With DFT-r2SCAN, we obtain for Rb4KBa [P4/mmm, tetragonal] a square root of the Fermi-surface average of v_F² of 5.33 10⁵ m/s, a plasma frequency ω_p along a of 2.73 eV, a Drude plasma frequency for E ∥ b of 2.73 eV and a plasma energy along the c direction of 2.92 eV.
With DFT-r2SCAN, we obtain for Ca3Ta2Si [P4/nmm, tetragonal] a square root of the Fermi-surface average of v_F² of 3.31 10⁵ m/s, a plasma frequency ω_p along a of 3.10 eV, a Drude plasma frequency for E ∥ b of 3.10 eV and a plasma energy along the c direction of 1.61 eV.
With DFT-r2SCAN, we obtain for Ir2Ga3 [P-3m1] a square root of the Fermi-surface average of v_F² of 6.00 10⁵ m/s.
Calculations on ordered Ga0.2Al0.8 [R-3m, rhombohedral] with DFT-r2SCAN yield a square root of the Fermi-surface average of v_F² of 14.52 10⁵ m/s, a plasma frequency ω_p along a of 11.21 eV, a Drude plasma frequency for E ∥ b of 11.21 eV and a plasma energy along the c direction of 11.37 eV.
Calculations on LiAg2Sb [Fm-3m, cubic] with DFT-r2SCAN yield a square root of the Fermi-surface average of v_F² of 8.86 10⁵ m/s, a plasma frequency ω_p along a of 2.94 eV, a Drude plasma frequency for E ∥ b of 2.94 eV and a plasma energy along the c direction of 2.94 eV.
With DFT-r2SCAN, we obtain for Ca2Y [P-3m1] a square root of the Fermi-surface average of v_F² of 2.47 10⁵ m/s, a plasma frequency ω_p along a of 2.22 eV, a Drude plasma frequency for E ∥ b of 2.22 eV and a plasma energy along the c direction of 2.31 eV.
With DFT-r2SCAN, we obtain for Cu4BeP2 [Ibam, orthorhombic] a square root of the Fermi-surface average of v_F² of 3.87 10⁵ m/s, a plasma frequency ω_p along a of 2.09 eV, a Drude plasma frequency for E ∥ b of 1.59 eV and a plasma energy along the c direction of 2.31 eV.
With DFT-r2SCAN, we obtain for Ti3TaN4 [Pm-3m, cubic] a square root of the Fermi-surface average of v_F² of 8.07 10⁵ m/s, a plasma frequency ω_p along a of 8.55 eV, a Drude plasma frequency for E ∥ b of 8.55 eV and a plasma energy along the c direction of 8.55 eV.
With DFT-r2SCAN, we obtain for Y3AlN2 [P63/mmc, hexagonal] a square root of the Fermi-surface average of v_F² of 5.16 10⁵ m/s, a plasma frequency ω_p along a of 4.40 eV, a Drude plasma frequency for E ∥ b of 4.40 eV and a plasma energy along the c direction of 1.20 eV.
Calculations on Cu3GaS4 [Pmn21, orthorhombic] with DFT-r2SCAN yield a square root of the Fermi-surface average of v_F² of 2.94 10⁵ m/s, a plasma frequency ω_p along a of 2.83 eV, a Drude plasma frequency for E ∥ b of 2.46 eV and a plasma energy along the c direction of 3.32 eV.
Calculations on tetragonal rhenium disilicide with DFT-r2SCAN yield a square root of the Fermi-surface average of v_F² of 7.23 10⁵ m/s, a plasma frequency ω_p along a of 5.37 eV, a Drude plasma frequency for E ∥ b of 5.37 eV and a plasma energy along the c direction of 8.18 eV.
Calculations on Zr5Cu4 [I4/mmm] with DFT-r2SCAN yield a square root of the Fermi-surface average of v_F² of 3.44 10⁵ m/s, a plasma frequency ω_p along a of 3.76 eV, a Drude plasma frequency for E ∥ b of 3.76 eV and a plasma energy along the c direction of 1.21 eV.
With DFT-r2SCAN, we obtain for PtZn4 [Cm, monoclinic] a square root of the Fermi-surface average of v_F² of 6.26 10⁵ m/s, a plasma frequency ω_p along a of 4.08 eV, a Drude plasma frequency for E ∥ b of 4.65 eV and a plasma energy along the c direction of 4.21 eV.
With DFT-r2SCAN, we obtain for D022-TiGa3 [I4/mmm, tetragonal] a square root of the Fermi-surface average of v_F² of 6.49 10⁵ m/s, a plasma frequency ω_p along a of 4.98 eV, a Drude plasma frequency for E ∥ b of 4.98 eV and a plasma energy along the c direction of 4.49 eV.
Calculations on niobium disulfide (NbS2) [C2/m, monoclinic] with DFT-r2SCAN yield a square root of the Fermi-surface average of v_F² of 3.66 10⁵ m/s, a plasma frequency ω_p along a of 1.85 eV, a Drude plasma frequency for E ∥ b of 3.78 eV, a plasma energy along the c direction of 1.89 eV and an in-plane ⟨ω_p⟩ (r2SCAN) of 2.99 eV.
With DFT-r2SCAN, we obtain for HfTaN2 [P4/mmm, tetragonal] a square root of the Fermi-surface average of v_F² of 10.32 10⁵ m/s, a plasma frequency ω_p along a of 9.90 eV, a Drude plasma frequency for E ∥ b of 9.90 eV and a plasma energy along the c direction of 9.50 eV.
With DFT-r2SCAN, we obtain for DyNiAl4 [Cmcm, orthorhombic] a square root of the Fermi-surface average of v_F² of 6.12 10⁵ m/s and a plasma frequency anisotropy ω_p,mid/ω_p,min of 1.6.
With DFT-r2SCAN, we obtain for ZrTi2 [C2/m, monoclinic] a square root of the Fermi-surface average of v_F² of 3.02 10⁵ m/s, a plasma frequency ω_p along a of 3.03 eV, a Drude plasma frequency for E ∥ b of 3.83 eV and a plasma energy along the c direction of 3.56 eV.
Calculations on Ru2CuAl3 [Cmmm, orthorhombic] with DFT-r2SCAN yield a square root of the Fermi-surface average of v_F² of 5.47 10⁵ m/s.
Calculations on 1T-TaS2 [P-3m1] with DFT-r2SCAN yield a square root of the Fermi-surface average of v_F² of 5.94 10⁵ m/s, a plasma frequency ω_p along a of 5.70 eV, a Drude plasma frequency for E ∥ b of 5.70 eV, a plasma energy along the c direction of 2.07 eV and an in-plane ⟨ω_p⟩ (r2SCAN) of 5.70 eV.
With DFT-r2SCAN, we obtain for Pt2Au4Ga [I4/mmm, tetragonal] a square root of the Fermi-surface average of v_F² of 12.16 10⁵ m/s, a plasma frequency ω_p along a of 7.23 eV, a Drude plasma frequency for E ∥ b of 7.23 eV and a plasma energy along the c direction of 8.20 eV.
Calculations on V4Mo3 [R-3, rhombohedral] with DFT-r2SCAN yield a square root of the Fermi-surface average of v_F² of 4.02 10⁵ m/s, a plasma frequency ω_p along a of 5.04 eV, a Drude plasma frequency for E ∥ b of 5.04 eV and a plasma energy along the c direction of 5.31 eV.
With DFT-r2SCAN, we obtain for Au3Hg [Pmma] a square root of the Fermi-surface average of v_F² of 10.00 10⁵ m/s, a plasma frequency ω_p along a of 5.98 eV, a Drude plasma frequency for E ∥ b of 5.10 eV and a plasma energy along the c direction of 6.80 eV.
Calculations on calcium digermanide (CaGe2) [P-3m1, trigonal] with DFT-r2SCAN yield a square root of the Fermi-surface average of v_F² of 4.73 10⁵ m/s, a plasma frequency ω_p along a of 1.92 eV, a Drude plasma frequency for E ∥ b of 1.92 eV and a plasma energy along the c direction of 1.32 eV.